DFT results

According to EAM (force field), CuPt4 (I4/m) has a lowest optical phonon frequency at Γ (imaginary shown as negative) of 93.60 cm-1.
According to r2SCAN, Lu2PdAg (P4/mmm) (remark: doubtful) has a lowest optical phonon frequency at Γ (imaginary shown as negative) of 67.26 cm-1.
According to r2SCAN, mercury(II) telluride (P3221) (+2% biaxial strain parallel to (11-20)) has a lowest optical phonon frequency at Γ (imaginary shown as negative) of 20.08 cm-1.
According to HSE06, Sr2Mn2OTe2F2 (I4/mmm) (on the lattice of Sr2Mn2OSe2F2) has a lowest optical phonon frequency at Γ (imaginary shown as negative) of 78.65 cm-1.
According to PBEsol, alpha-PbO2-type germanium(IV) oxide ([001]–[010] shear strain: +1.8%) has a lowest optical phonon frequency at Γ (imaginary shown as negative) of 185.7 cm-1.
According to r²SCAN+rVV10, TlNbOBr4 (C2) ([010]–[100] shear strain: +1.8%) has a lowest optical phonon frequency at Γ (imaginary shown as negative) of 30.09 cm-1.
At the PBEsol level, WMo8 (I4/mmm) (+3.6% biaxial strain parallel to (100)) shows a lowest optical phonon frequency at Γ (imaginary shown as negative) of 110.7 cm-1.
According to PET-OMat-S (machine-learned potential), VZn5 (P2/m) (at the lattice parameters of ZrZn5) has a lowest optical phonon frequency at Γ (imaginary shown as negative) of 85.58 cm-1.
According to LDA, SnGe5 (P3m1) (under 3 GPa pressure) has a lowest optical phonon frequency at Γ (imaginary shown as negative) of 46.42 cm-1.
At the HISS level, NaAlSe2 (C2/c) ((001) in-plane biaxial strain of +1.6%, no out-of-plane cell relaxation) shows a lowest optical phonon frequency at Γ (imaginary shown as negative) of 59.25 cm-1.
At the PET-OMAD-S (machine-learned potential) level, Ir3In2Al (P4/mmm) shows a lowest optical phonon frequency at Γ (imaginary shown as negative) of 57.84 cm-1.
According to PBEsol, Y2ScInN4 (Pmmm) has a lowest optical phonon frequency at Γ (imaginary shown as negative) of 72.63 cm-1.